DFT results

At the GGA-PBEsol level, a Ti₃VN₃(001) slab (space group Cm) shows a surface energy γ of 2.5 J m⁻².